formula  space group  theory  enthalpy of formation [eV per atom]
Ti<sub>4</sub>B<sub>4</sub>CN  No. 166  r2SCAN  -1.21
Zn2AuAlTe4  I-42m  r2SCAN  -0.46
chalcopyrite silver thioaluminate  -  r2SCAN+rVV10  -0.90
AlIrSi<sub>6</sub>  No. 148  HSEsol  -0.27
GaCo<sub>8</sub>Fe<sub>4</sub>Mn<sub>3</sub>  No. 221  r2SCAN  -0.21
KGaS2  C2/c  r2SCAN+rVV10  -1.25
TiPb<sub>6</sub>O<sub>8</sub>  No. 4  r2SCAN  -1.63
CoFe<sub>6</sub>V<sub>2</sub>  No. 139  r2SCAN  -0.13
InCaF<sub>3</sub>  No. 160  r2SCAN  -3.19
Cd<sub>2</sub>OTe  No. 122  HSE06  -0.70
Cd<sub>4</sub>Nb  No. 139  r2SCAN  0.09
NiCoMn<sub>6</sub>Th<sub>2</sub>P<sub>24</sub>  No. 148  r2SCAN  -0.54
SiTe (silicon monotelluride)  No. 36  r2SCAN+rVV10  -0.02
SmY2Ta3O12  P2/c  r2SCAN  -3.55
low-temperature 2H-barium manganese trioxide  -  HSE06  -2.31
NaTlAl<sub>2</sub>C<sub>4</sub>N<sub>8</sub>  No. 18  r2SCAN  -0.45